Within HSE06-D3(BJ) on r2SCAN+rVV10 geometries, a bilayer of H-WSTe (Te-W-S from the bottom) on H-WSTe (S-W-Te from the bottom) in AbA AcA stacking (sites lettered from the bottom, anions in capitals) (remark: not checked against measurements; sensitive to the layer spacing, which this method didn't relax) is found to have a stacking energy relative to AbA BaB of 175.86 meV per unit cell.
Within LDA, a bilayer of H-MoSTe (S-Mo-Te from the bottom) in AbA CbC stacking (sites lettered from the bottom, anions in capitals) (remark: not checked against measurements; rough, as the gap is nearly or fully closed) is found to have a stacking energy relative to AbA BaB of 37.67 meV per unit cell, an interlayer gap Δz between the interfacial atomic planes of 3.212 Å, an electrostatic potential step Δφ across the slab (vacuum above minus below) of 2435.6 mV, an interlayer shear mode of rigid layers of 12.7 1/cm and an out-of-plane rigid-layer mode frequency of 26.6 1/cm.